Calculated properties

Compound & Space group & Method & Remark & E_form [eV/atom] \\
\hline
W2TaSnS8 & P-6m2 & DFT-LDA & doubtful: it includes the strain energy of another functional's geometry & -0.80 \\
Se₃TaTe₅W₃ & Pm & PBE+D3(BJ) & - & -0.29 \\
GaTbZn₂ & Fm3̄m & MACE-MPA-0 (machine-learned potential) & - & -0.30 \\
AlSe₄Ta & P6̄m2 & DFT (PBEsol) & doubtful: it includes the strain energy of another functional's geometry & -0.57 \\
AlCoCu₂ & R3̄m & DFT (PBEsol) & - & 0.07 \\
S₄SnTi & P3̄m1 & vdW-DF & - & -1.07 \\
Ba₃Ca & Fm3̄m & PET-OMAD-S (machine-learned potential) & - & 0.01 \\
Co2NiPt & I4/mmm & SevenNet-0 (machine-learned potential) & - & -0.06 \\